## IrPtSi2 (space group Pmn21), (100) surface, 7.1 Å film
vdW-DF-cx results
calculated electronic band gap: 0.00 eV

## Al$_{4}$CuPt (space group P4/mmm, no. 123), Cd at the Cu position (Cd$_{\mathrm{Cu}}$), substituted fraction x = 1/4
GGA-PBEsol results
energy of substitution: 1.06 eV